First-principles data

PET-MAD-S 1.6 (machine-learned potential) gives CsF<sub>2</sub> [I4/mmm, tetragonal] a VRH shear modulus G of 9.68 GPa, a Young's modulus E in the Hill approximation of 25.07 GPa, a Poisson's ratio (Hill) of 0.295, a longitudinal sound velocity v<sub>l</sub> (polycrystalline) of 2.795 km s⁻¹, a polycrystalline transverse sound velocity of 1.508 km s⁻¹ and a Debye temperature from elastic constants of 178.2 K.